According to PBEsol on rescaled r2SCAN geometries, an unsupported nanowire of diameter 0.55 nm with its axis along [100], made of Al (Fm-3m) (6 atoms per repeat) (remark: not checked against measurements; partly reconstructed from the ideal cut) has an excess energy over the bulk crystal (0 K) of 0.931 eV/atom and an excess energy per nominal surface area (0 K) of 1.28 J/m².
At the B2GP-PLYP-D3(BJ)//ωB97X-D3(BJ) level, dissociative electron attachment to gas-phase MoF2Cl yielding MoF2⁻ + Cl (remark: not checked against measurements; a ground state's spin is unsure) shows a thermochemical threshold energy at 0 K of 2.80 eV.
According to PBEsol, interstitial F at the coincidence interface of Si-terminated CoSi2(111) with N-terminated wurtzite AlN(000-1) (one solute atom per 1.10 nm², matched at 9:13 surface cells, rotated by 13.9°, AlN strained by 0.7% and 0.7%) (remark: not checked against measurements; an idealized interface, with no sites tried inside the AlN) has a segregation energy from an interstitial site in bulk CoSi2 (negative if bound) (most stable site) of -2.76 eV.
According to harmonic transition-state theory on RPBE//rev-vdW-DF2, SiCl3CH3_ads → SiCl2CH3_ads + Cl_ads on silicon-terminated tetragonal MoSi2(112) (remark: the reactant is unbound in this method, so this means little) has a log10 of the forward rate constant in s⁻¹ (200 °C) of 1.7, a log10 of the forward rate constant in s⁻¹ (300 °C) of 3.5 and a log10 of the forward rate constant in s⁻¹ (400 °C) of 4.8.
At the PBE0-D3(BJ)//ωB97X-D3(BJ) level, the gas-phase oxygen transfer Ir(MeCp) + N2O → IrO(MeCp) + N2 (remark: the same calculation in ωB97M-V missed its lab check on activation energies; strong spin-orbit coupling is left out) shows an activation enthalpy at 298 K (from separated reactants, triplet path) of -119.9 kJ/mol.
According to r2SCAN+rVV10, Ca-Zr co-doped wurtzite AlN with 12.5% Ca and 12.5% Zr on the cation sites (stress-free, one quasi-random Al36Ca6Zr6N48 cell) has a mean Born effective charge of N (perpendicular to c) of -2.70 e and a mean Born effective charge of N (along c) of -2.84 e.
At the HSE06 on r2SCAN geometries level, a Ga atom (neighbours O at 1.81, 1.86, 1.87 and 2.00 Å; nearest metal Ga at 2.88 Å; 2.45 Å from the defect) at an O vacancy (charge +2; the missing O was bonded to 1 In and 2 Ga; nearest metals Ga at 2.4 Å, In at 2.5 Å, Ga at 2.9 Å, Ga at 2.9 Å and Ga at 3.3 Å) in amorphous phase of In-Ga-Zn-O with 1:4:1 cation stoichiometry (remark: such values missed their lab check; a learned potential made the glass) shows a quadrupole coupling C_Q of ⁷¹Ga of 53.6 MHz and a field-gradient asymmetry η of 0.47.
At the scalar-relativistic MP2 level, a two-atom system of uncharged Y and Tc in free space (lowest electronic state found, head-on collision, by centre-of-mass energy) (remark: not checked against measurements; far from CCSD(T), as second order isn't enough) shows a distance of closest approach (at 3 eV) of 1.595 Å, a distance of closest approach (at 10 eV) of 1.494 Å and a distance of closest approach (at 30 eV) of 1.340 Å.
According to scalar-relativistic r2SCAN, a two-atom system of uncharged H and Y in free space (lowest electronic state found, spin-unrestricted) has a net number of unpaired spins (0.05 Å apart) of 4, a net number of unpaired spins (0.07 Å apart) of 4, a net number of unpaired spins (0.1 Å apart) of 4, a net number of unpaired spins (0.125 Å apart) of 4, a net number of unpaired spins (0.15 Å apart) of 4 and a net number of unpaired spins (0.2 Å apart) of 4.
According to rev-vdW-DF2//r2SCAN+rVV10, tricarbonyl(trimethylenemethane)ruthenium adsorbed on a full inhibitor layer of butylphosphonic acid (bound by BuPO3H2 + OH* → PC4H10O3* + H2O; 5.6 per nm²), less one molecule per cell, on Cu2O(100) model of the Cu native oxide, with 5.6 bridging OH sites per nm² (1.43 nm² cell) (remark: not checked against measurements; the reference layer relaxed to a lower form) has a molecular adsorption energy (negative if bound) of -0.54 eV.
According to rev-vdW-DF2//r2SCAN+rVV10, the reaction O-H* + Hf(MeCp)2Me(OMe) → O-Hf(MeCp)2Me* + MeOH (Hf(MeCp)2Me(OMe) = methoxo(methyl)bis(methylcyclopentadienyl)hafnium) at a full inhibitor layer of trimethoxy(propyl)silane (bound by Si(nPr)(OMe)3 + H* → SiC5H13O2* + CH4O; 2.5 per nm²) on amorphous HfO2 with 6.7 OH/nm² (1.19 nm² cell) (remark: not checked against measurements; a structure isn't fully relaxed; from a constrained structure, not a true saddle; one patch of a glass that a learned potential made) has a transition-state energy (relative to the separated reactants) of 4.17 eV, an activation barrier (from the adsorbed state) of 4.89 eV and a shift of the transition-state energy by the inhibitor (inhibited less uninhibited surface, each at its best site) of 4.66 eV.
At the ωB97M-V//ωB97X-D3(BJ) level, the gas-phase dissociative ionization e⁻ + CFClI2 → CClI2⁺ + F + 2 e⁻ shows a thermochemical threshold energy at 0 K of 12.01 eV.
According to HSE06, a mercury substitutional on gallium (HgGa) in GaInO4Zn (P2/m) (Ga and Zn ordered in rows, charge 0, spin 1/2, about Cs symmetry, nucleus: Zn with 5 O at 1.98 to 2.18 Å, 2.07 Å from the atom with the most spin, mean of 2 alike) (remark: the isotropic part lacks core polarization) has an isotropic ⁶⁷Zn hyperfine coupling a of -7.21 MHz and an axial ⁶⁷Zn hyperfine coupling b (A∥ = a + 2b) of 0.33 MHz.
At the PBEsol level, a 2-atom Al cluster on bare β-Mo2N(001) (lowest flat-lying form) shows a shortest Al-Al distance within the cluster of 2.87 Å, a shortest distance to a surface N atom of 1.93 Å, a net Bader charge on the cluster of 1.18 e, a net Hirshfeld spin moment on the cluster of 0.0 μB and an adhesion energy against the free cluster frozen in this shape (positive if bound) of 6.58 eV.
According to transition-state theory on r2SCAN+rVV10, the reaction Mo(CO)6 → Mo(CO)5* + CO at a full inhibitor layer of (dimethylamino)trimethylsilane (bound by SiMe3(NMe2) + H* → SiC3H9* + C2H7N; 2.7 per nm²) on amorphous Al2O3 with 7.2 OH/nm² (1.11 nm² cell, gas at 10 Pa) (remark: not checked against measurements; from a constrained structure, not a true saddle; one patch of a glass that a learned potential made; the slab has a lower form; with estimated vibrations) has a Arrhenius activation energy of the reaction from the adsorbed state (250 °C) of 2.11 eV, a log10 of the prefactor of the reaction from the adsorbed state in s⁻¹ (250 °C) of 12.3, a log10 of the rate constant of the reaction from the adsorbed state in s⁻¹ (250 °C) of -8.1, a log10 of the reverse rate constant in s⁻¹ (250 °C) of 12.6 and a log10 of the reaction probability per collision (250 °C) of -19.5.
According to HSE06, interstitial O in amorphous In-Ga-Zn oxide (In:Ga:Zn = 2:1:2) (at a site where it rests at charge 0 as a peroxide ion, with O bonded to Ga at 1.88 Å, Zn at 2.01 Å, and O bonded to In at 2.12 Å, Zn at 2.16 Å, In at 2.50 Å) (remark: a learned potential made the glass; not checked against measurements, and a related check on crystals missed; a single hole may be bound too weakly; one site in one model) has an effective correlation energy U of -0.83 eV.